First-principles data

Calculations on the etch step (*O)SiF3 + *Si-F → *O-*Si + SiF4(g), where the two that stay were already bonded before the step (SiF4 leaving, with a neighbour's F; once the site has reacted with 1 HF) on amorphous SiO2 with 4.1 F per nm² (at the Si that starts bonded to F at 1.56, F at 1.57, F at 1.57 and O at 1.61 Å, whose 1.61 Å bond breaks, 1.45 nm² cell) with r2SCAN+rVV10 (remark: one edge is a state of the slab's back; one patch of a glass that a learned potential made; one site of one small amorphous model; the saddle covers only part of the step; the saddle may be that of another motion; the surface is metastable, as it has a lower form) yield a computed HOMO–LUMO gap of the thin slab at the transition state, including surface states of 5.67 eV.
Calculations on the etch step (*Ge)(*Si)(*SiH)Ge(OH) + H2O(g) → (*Ge)(*Si)Ge(OH)2 + *SiH2 (H2O breaking the Ge-Si dimer bond) on (100)-oriented Si$_{0.5}$Ge$_{0.5}$ with a 2×1 surface whose dimer atoms each carry one H (Ge with O at 1.81 Å, Si at 2.40 and 2.48 Å and Ge at 2.45 Å in the initial state, 2.48 Å bond ruptured, 1.22 nm² per cell) with HSE06-D3(BJ)//r2SCAN+rVV10 with a ωB97M-V cluster correction (remark: r2SCAN+rVV10 missed its lab check on barriers; one random arrangement of the alloy) yield an energy barrier from the adsorbed reactants to the transition state of 1.49 eV, an E$_{TS}$ (relative to separated reactants) of 1.03 eV and a backward activation energy E$_a$,b of 1.44 eV.
With HSE06, we obtain for a nearest-neighbor $\mathrm{O_{C}}$–$\mathrm{Mg_{C}}$ pair in cubic diamond (C) (charge 0, spin 1, about Cs symmetry, nucleus: O with 2 C at 1.42 Å and 1 Mg at 1.73 Å, part of the defect, 2.08 Å from the atom with the most spin) (remark: the ground state is unsure) an oxygen-17 hyperfine interaction tensor eigenvalue closest to zero of -79.6 MHz, an intermediate-magnitude principal value of the ¹⁷O hyperfine tensor of -80.6 MHz, a ¹⁷O HFC principal value A$_{ii}$ (greatest in magnitude) of -102 MHz and a core contribution to the ¹⁷O Fermi contact term of 4.62 MHz.
Calculations on a Sc atom (bonded to H and 11 C, and to Cu of the surface) of intact adsorbed ScCp3 on clean Cu(111) surface (θ = 1.14 nm⁻²) with r2SCAN on r2SCAN+rVV10 geometries (remark: partly dissociated, with a bond stretched by over 18%) yield a ground-state QTAIM charge of Sc of 1.72 e, a Bader charge on Sc in the core-hole state, including the charge of the hole of 1.42 e and a Bader electron gain ΔN of the adsorbate in response to core ionization (overestimates the transferred charge) of 1.06.
Calculations on a Ga atom (bonded to 5 O; 2.66 Å from the defect) at an O vacancy holding two H (charge +2; as one H on metal and a hydroxyl; the missing O was bonded to 2 In and 2 Ga; nearest metals Ga at 1.7 Å, In at 2.3 Å, In at 2.4 Å, Ga at 2.6 Å and In at 3.5 Å) in amorphous phase of In-Ga-Zn-O with 3:2:1 cation stoichiometry with r2SCAN (remark: such values missed their lab check; a learned potential made the glass) yield a C_Q(⁷¹Ga) of -18.3 MHz and a quadrupolar asymmetry of 0.43.
With LAK on r2SCAN geometries, we obtain for an In atom (neighbours O at 2.07, 2.17, 2.23, 2.41 and 2.45 Å; H at 1.78 Å; nearest metal Zn at 2.98 Å; 1.78 Å from the defect) at interstitial H (charge -1; as H on metal; nearest metals In at 1.8 Å, Zn at 2.7 Å, In at 2.8 Å, Zn at 2.9 Å and Zn at 2.9 Å) in indium zinc oxide (amorphous, 1 In per 5 Zn) (remark: such values missed their lab check, which had only other elements; a learned potential made the glass; usually not the lowest form at this charge; includes a lasting rearrangement of the glass) a C_Q(¹¹⁵In) of -429 MHz and a quadrupolar asymmetry of 0.28.
Calculations on one B atom on free-standing monolayer 1H-WSe2 with two Se vacancies, one in each face and as close as they can be (where it lands) with rev-vdW-DF2 on r2SCAN+rVV10 geometries (remark: bonds of the sheet break open) yield a total m$_{spin}$ of 1 μ_B.
Calculations on a surface Zr atom (bonded to 6 O; 1.3 Å below the adsorbate-free surface's top heavy atom) beside the adsorbed product of the step O-H* + (O)2Zr(C5H5)(NMe2)* → (O)3Zr(C5H5)* + HNMe2 (earlier: ZrCp(NMe2)3 binds at O-H and loses NMe2 as HNMe2, then the grafted group loses NMe2 as HNMe2 to another O-H) on hydroxyl-covered monoclinic ZrO$_2$($\bar{1}$11) with a bridging OH density of 4.5 × 10¹⁴ cm⁻² (θ = 0.75 nm⁻²) with r2SCAN ΔSCF on r2SCAN+rVV10 geometries (remark: its lab check passed, but had no case like this; its calibration, in a metal, may not carry over; the product may have lower forms; less sure for a transition metal in a compound) yield a Zr 3d5/2 binding energy (referenced to the vacuum level of the adsorbate-free surface, calibrated to one measured line) of 186.03 eV.
With r2SCAN with semicore states, we obtain for a Zn atom (bonded to 4 O at 1.92 to 2.04 Å) in amorphous phase of In-Ga-Zn-O with 2:1:3 cation stoichiometry (defect-free, melt-quenched sample 6) (remark: such values missed their lab check; a learned potential made the glass) a C_Q(⁶⁷Zn) of -16.9 MHz.
With TASK, we obtain for zinc on the aluminum site near the interface of a-Al$_2$O$_3$ on a-InGa$_3$Zn$_2$O$_8$ (a-Al$_2$O$_3$ side, 0.7 Å from interface 1, site with 6 O nearest neighbors) (remark: one site in one model; one charge is only metastable; involves a charge at which the stack's own anions bond to each other; not converged with the cell's size; the same calculation in HSE06 missed its lab check) a +1/0 CTL referenced to the VBM of amorphous InGa$_3$Zn$_2$O$_8$ of -1.08 eV.
With r2SCAN, we obtain for an excess Rh atom in non-crystalline HfAl$_2$O$_5$ (for q = 0, averaged over cells with only the lowest-energy site of each counted) (remark: not checked against measurements; a learned potential made the glass; the glass settled further in some cells) a solution energy relative to bulk Rh of 2.62 eV and an E$_{sol}$ vs. isolated Rh atom of -2.79 eV.
Calculations on O-site vacancy in 5:1 In:Ti amorphous oxide (cation atomic ratio) (Fermi energy at E$_C$, chemical potential set by ½O$_2$) with HSE06 (relaxed in HSE06) (remark: a learned potential made the glass; not checked against measurements; single trapped electrons weren't searched, and may be lower in hybrids; some of its traps are shallow in r2SCAN, and may ionise in a larger cell) yield a σ of the defect formation energy E^f over all sampled sites for q = 0 of 0.63 eV.